Calculated properties

| formula | system | method | remark | ΔZPE‡ [eV] | ν0(300 °C) [s⁻¹] |
|---|---|---|---|---|---|
| inward diffusion of F at the Mo/Si-terminated tetragonal MoSi2(110) surface | 1.9 F·nm⁻², most stable surface site → most stable 2.15–4.3 Å subsurface site | rev-vdW-DF2 | not checked against measurements; rough, as the saddle is mainly a motion of other atoms; the saddle leads to a state with a displaced host atom | 0.01 | 3.7e+11 |
| outward diffusion of O at the stepped Rh(211) surface | the most weakly bound atom of an adsorbed layer of 9.9 O atoms/nm² (7 per cell), with the others left on the surface, from its most stable site up to 2.15 Å deep to that on the surface | rev-vdW-DF2 | not checked against measurements; metastable, as a structure with another adatom moved lies lower; rough, as the saddle is mainly a motion of other atoms; the saddle leads to a state with another adatom moved | -0.03 | 8e+12 |